PBEsol predicts that NiCoGe$_2$ (P2$_1$/m) has an E$_f$ of -0.23 eV/atom.